Computed values

surface step ScCl* + H* → Sc* + HCl* on Al3Sc(111) terminated by both Al and Sc; RPBE//rev-vdW-DF2 (remark: no saddle, and the path may rise further; the top lies below the separated reactants or products); ΔE_max of the proposed path vs. separately adsorbed reactants: 2.59 eV
elementary step RhH(PF3)2* + H* → Rh(PF3)2* + H2* on Rh(111); optB88-vdW//rev-vdW-DF2 (remark: the same calculation in rev-vdW-DF2 missed its lab check; a bond is so stretched that an adsorbate may be little more than its pieces; a ligand is bound by another atom than usual; the barrier may be far too high, as the path may not begin at the reactant's lowest pose; no saddle was found on the path); ΔE_max of the proposed path vs. separately adsorbed reactants: 0.93 eV
elementary step MoO2I2* + Si* → MoO2I* + SiI* on Mo(321); optB88-vdW//rev-vdW-DF2 (remark: the same calculation in rev-vdW-DF2 missed its lab check; no saddle, and the path may rise further; the top lies below the separated reactants or products); ΔE_max of the proposed path vs. separately adsorbed reactants: 1.40 eV
TiI4 + AlH3 → AlH3I + TiI3 reaction with all species adsorbed on Al-terminated Al3Ti(110); rev-vdW-DF2 (remark: this method missed its lab check; no saddle was found on the path); ΔE_max of the proposed path vs. separately adsorbed reactants: 0.53 eV
the reaction MoNCl2* + H* → MoNCl* + HCl* on Mo/N-terminated β-Mo2N(001); rev-vdW-DF2 (remark: this method missed its lab check; probably too high; no saddle, and the path may rise further); ΔE_max of the proposed path vs. separately adsorbed reactants: 2.43 eV
ZnCl* + H* → Zn* + HCl* on the W(110) surface; rev-vdW-DF2 (remark: this method missed its lab check; no saddle was found on the path); ΔE_max of the proposed path vs. separately adsorbed reactants: 2.16 eV
reaction TaH* + H* → Ta* + H2* on N-terminated ε-TaN(10-11); rev-vdW-DF2 (remark: this method missed its lab check; probably too high; no saddle, and the path may rise further; a reactant or product has no intact minimum); ΔE_max of the proposed path vs. separately adsorbed reactants: 2.05 eV
reaction of adsorbed Al(CH3CH(CH2)CH3)2 with adsorbed RhCl(PF3)2 to give adsorbed Al(CH3CH(CH2)CH3)2Cl and Rh(PF3)2 on the Al/Rh-terminated (110) surface of RhAl; r2SCAN+rVV10//rev-vdW-DF2 (remark: the same calculation in rev-vdW-DF2 missed its lab check; no saddle, as the path falls straight to the products); ΔE_max of the proposed path vs. separately adsorbed reactants: 0.19 eV
HI* + Cl* → HCl* + I* on Cu(111); rev-vdW-DF2 (remark: this method missed its lab check; no saddle, as the path falls straight to the products; the top lies below the separated reactants or products); ΔE_max of the proposed path vs. separately adsorbed reactants: -0.11 eV
IrSi(011) surface step from H2O* + I* to HI* + OH* (terminating layer Si, crystal axes b < a < c); rev-vdW-DF2 (remark: this method missed its lab check; a lower minimum lies just before the saddle; probably too high; no saddle, and the path may rise further); ΔE_max of the proposed path vs. separately adsorbed reactants: 0.50 eV
the reaction H2* + F* → HF* + H* on Ir(111); rev-vdW-DF2 (remark: this method missed its lab check; a stray imaginary mode, so a lower structure may lie near; no saddle was found on the path); ΔE_max of the proposed path vs. separately adsorbed reactants: 0.00 eV
the reaction HI* + O* → OH* + I* on Ru/Si-terminated CsCl-type RuSi(110); optB88-vdW//rev-vdW-DF2 (remark: the same calculation in rev-vdW-DF2 missed its lab check; no saddle was found on the path); ΔE_max of the proposed path vs. separately adsorbed reactants: 0.03 eV